DFT results

* amorphous Hf40Al30Sc17Y13 oxide: r2SCAN (remark: a learned potential made the glass) ε(0) 17.4